{"formula": "Cr₃O₁₂TiV₂", "sg": "P1, #1", "xc": "r2SCAN+U", "volume per atom [Å^3/atom]": 10.0}